{"compound": "Fd-3m PrPt2(110) on Fm-3m Li3Sb(110), fit 3", "method": "r²SCAN+rVV10", "shortest interatomic distance across the interface [Å]": 2.59, "interfacial dipole shift [eV]": -0.906}
{"compound": "zinc-blende AgI(110) on a tetragonal CdZnTe2(100) [zincblende (110)] substrate", "method": "r²SCAN+rVV10", "work of separation [J/m^2]": 0.578, "shortest interatomic distance across the interface [Å]": 2.70, "interfacial dipole shift [eV]": 0.368}